Calculations on SrSn4Se8 in R-3m with r2SCAN+rVV10 yield a Sr c-axis RMS displacement at 298 K of 0.115 Å, a root-mean-square displacement of strontium perpendicular to the c axis at 298 K of 0.162 Å, a Sn c-axis RMS displacement at 298 K of 0.165 Å, a root-mean-square displacement of tin perpendicular to the c axis at 298 K of 0.107 Å, a Se c-axis RMS displacement at 298 K of 0.146 Å and a root-mean-square displacement of selenium perpendicular to the c axis at 298 K of 0.127 Å.

Calculations on the O 1s core level of LaRh4O8 in R-3m (reference: IrO2, in space group 136) with r2SCAN meta-GGA yield a core-level binding energy referenced to the Fermi level of 529.30 eV, a core-level shift of -0.70 eV, an initial-state component of the XPS chemical shift of -0.80 eV and a core-level shift due to final-state effects of 0.11 eV.

With r2SCAN meta-GGA, we obtain for KNd2NbO6 in C2/m (at T = 300 K) a 100 × F_cubic/F_harmonic at classical thermal displacements of 15, a 4ph percentage of the scattering rate of heat-carrying modes of 4 and a tunnelling contribution as a percentage of thermal conductivity of 10.

Calculations on Ba2CaIn2As4 in C2/m (at T = 600 K) with r2SCAN+rVV10 yield an a-axis lattice thermal conductivity of a single 100 nm grain of 0.57 W/m-K, a lattice thermal conductivity along the b axis within a single 100 nm grain of 0.93 W/m-K and a lattice thermal conductivity κL of an individual 100 nm crystallite along the c axis of 0.55 W/m-K.